Calculated properties

Crystal  Symmetry  Method  Result
Cu2TiGa  No. 225  r²SCAN  electrical resistivity at 300 K 18.0 μΩ·cm
NaTa2Se4  No. 44  r²SCAN with spin-orbit coupling  Fermi-surface-averaged spin splitting in r²SCAN 150 meV